DFT results

single gas-phase pair of neutral Mn and Zr atoms, lowest electronic state found, relative to the separated-atom limit; scalar-relativistic CCSD(T) (remark: not checked against measurements); E_int at R = 0.35 Å 4509.9 eV; E_int at R = 0.4 Å 3126.7 eV; E_int at R = 0.45 Å 2246.5 eV; E_int at R = 0.5 Å 1644.8 eV; E_int at R = 0.6 Å 926.2 eV; E_int at R = 0.7 Å 529.4 eV
the 180° domain wall on (11-20) in wurtzite Al0.833Lu0.167N, the armchair inversion boundary, one random arrangement of 240 sites; PBEsol on r2SCAN+rVV10 geometries (remark: not checked against measurements; the path didn't fully converge); average activation energy per unit wall area for moving a flat domain wall by one step 229 mJ/m²